Calculated properties

Calculations on AgPtTeO6 (C2/c) with hybrid DFT (HSE06) yield a calculated minimum direct band gap of 1.36 eV and a calculated band-gap energy (incl. SOC) of 1.27 eV.